Calculations on manganese replacing silicon (Mn(Si)) in beta-Si3N4 (total magnetic moment 4 μB for q = -1 and 5 μB for q = -2) with DFT (r2SCAN) (remark: such values missed their lab check) yield a PL FWHM (0 K, electron capture, initial charge -1) of 0.60 eV and a FWHM at 0 K of the luminescence from hole capture by a centre of charge -2 of 0.58 eV.

With DD-r2SCAN, we obtain for the iridium interstitial (Ir(i)) in monoclinic HfO2 (total magnetic moment 0 μB for q = +1 and 1 μB for q = 0) (remark: one charge is never the lowest (negative U); the host also self-traps holes; such values missed their lab check) a FWHM at 0 K of the luminescence from hole capture by a centre of charge 0 of 0.54 eV.

Calculations on the platinum interstitial (Pt(i)) in α-quartz SiO2 (P3221, trigonal) (total magnetic moment 0 μB for q = +2 and 1 μB for q = +1) with DFT (r2SCAN) (remark: a lower electronic state was found; such values missed their lab check) yield a PL FWHM (0 K, electron capture, initial charge +2) of 0.63 eV.

Calculations on a vacancy–vacancy defect pair (V(Si)–V(C)) in 4H-SiC (P63mc, hexagonal) (h site of Si, k site of C, net magnetization 2 μB in the 0 charge state and 1 μB in the -1 charge state, -1 charge state in a metastable structure) with DFT (r2SCAN) (remark: the spin is unsure; such values missed their lab check) yield a PL FWHM (0 K, electron capture, initial charge 0) of 0.34 eV and a FWHM at 0 K of the luminescence from hole capture by a centre of charge -1 of 0.34 eV.

With hybrid DFT (HSE06), we obtain for As on Si's site next to interstitial C in diamond cubic Si (Fd-3m) (net spin 0 μB at charge +1 and 1 μB at charge 0, in a metastable form at charge 0) (remark: such values missed their lab check) a PL FWHM (0 K, electron capture, initial charge +1) of 0.04 eV and a FWHM at 0 K of the luminescence from hole capture by a centre of charge 0 of 0.15 eV.

With HISS, we obtain for lead replacing gallium (Pb(Ga)) in wurtzite GaN (P63mc, hexagonal) (total magnetic moment 1 μB for q = 0 and 0 μB for q = -1) (remark: such values missed their lab check) a FWHM at 0 K of the luminescence from hole capture by a centre of charge -1 of 0.47 eV.

Calculations on P on Al's site in α-Al2O3 (R-3c) (net spin 1 μB at charge -1 and 0 μB at charge -2) with DD-r2SCAN (remark: such values missed their lab check) yield a PL FWHM (0 K, electron capture, initial charge -1) of 0.63 eV and a FWHM at 0 K of the luminescence from hole capture by a centre of charge -2 of 0.61 eV.

Calculations on molybdenum replacing zirconium (Mo(Zr)) in monoclinic ZrO2 (P21/c, monoclinic) (total magnetic moment 1 μB for q = +1 and 2 μB for q = 0) with DFT (r2SCAN) (remark: such values missed their lab check) yield a PL FWHM (0 K, electron capture, initial charge +1) of 0.55 eV.